Q: What does r2SCAN+U give for K3MoO4 (P2_1/c) (temperature: 300)?
A: The four-phonon contribution to the total scattering rate of heat-carrying phonons at room temperature (BTE, r2SCAN+U) is 25.8 % and the Λ_50 (r2SCAN+U phonon BTE, 300 K) is 3.9 nm.

Q: What does revTPSS give for Sc2NiRu (Fm-3m)?
A: The magnetization M is 0.00 μB/atom.

Task: estimate the r2SCAN+U result for CrTiSbO6 (P2/c).
Answer: mean atomic volume 10.4 Å^3/atom

Task: estimate the DFT (r2SCAN) result for ScTaO4 (I-4m2).
Answer: mean atomic volume 13.2 Å^3/atom

Task: estimate the phonons at Γ and the response to a field (r2SCAN) result for HgCdAs2P2 (P4_1) (temperature: 600, bands: hse06, carriers: electrons, doping: 19).
Answer: low-frequency dielectric constant used as input to AMSET 15.4 and effective polar phonon energy 11 meV

Task: estimate the a switching path (energies and Berry phases in r2SCAN) result for WSb2O6 (Fmm2).
Answer: intrinsic ferroelectric switching field E_sw 18.0 MV/cm

Task: estimate the Boltzmann equation in PET-MAD, on a structure that the potential relaxed and DFT didn't result for HfOsTe (F-43m) (temperature: 300).
Answer: κ_C/(κ_P + κ_C) at room temperature (phonon BTE, ML potential) 0.66 %, proportion of heat-carrying phonon scattering due to 4-phonon interactions at room temperature (Peierls-Boltzmann equation, machine-learning force field) 4.3 %, Λ at κ_cum/κ_L = 0.5 (MLP-based phonon BTE, 300 K) 28.7 nm, 300 K lattice thermal conductivity (LTC) along a from the Peierls–Boltzmann equation using a machine-learned potential 11.54 W/m-K, lattice thermal conductivity along the b axis at room temperature from the Boltzmann transport equation with a machine-learning potential 11.54 W/m-K and c-axis lattice thermal conductivity at room temperature from the Boltzmann transport equation with a machine-learned potential 11.54 W/m-K

Task: estimate the HSE06+D3 result for LiAgGa2Se4 (I-4).
Answer: mean atomic volume 23.0 Å^3/atom

Q: What does r2SCAN+rVV10 give for LaBN2 (11-1) (P2_1)?
A: The surface energy is 1.36 J/m^2.

Task: estimate the rev-vdW-DF2 result for chalcopyrite LiInTe2 (I-42d).
Answer: density ρ 4.67 g/cm³ and E_hull (compound itself excluded from the hull) -24 meV/atom
Experimentally, it has a density of 4.87 g/cm³ (tetragonal).

Q: What does r2SCAN+U give for VSiO3 (R-3)?
A: The largest local moment is 2.13 μ_B, the volume magnetization μ_0M is 0.00 T and the energy advantage of parallel spin alignment over the best alternative arrangement is -340 meV per magnetic atom.

Q: What does HSE06+D3 give for PtSn3S8 (P2/m)?
A: The magnetization M is 0.00 μB/atom.

Q: What does DFT (r2SCAN) give for Sc4MgB4ON2 (R3m)?
A: The magnetization M is 0.00 μB/atom.

Task: estimate the DFT (r2SCAN) result for ZnSb2 (P2_1/c) (temperature: 300).
Answer: c-axis κ_lat at room temperature from first-principles Boltzmann transport (r²SCAN) 8.73 W/m-K

Task: estimate the r2SCAN, from the optical spectrum result for Sc2SiSe (Cmcm).
Answer: plasma frequency of the conduction electrons 3.00 eV

Q: What does DFT (r2SCAN) give for TlPb2 (P-3m1)?
A: The magnetization M is 0.00 μB/atom.